First-principles data

WV2O8 in Cm, monoclinic by r2SCAN+rVV10 -> V/N 12.8 Å³ per atom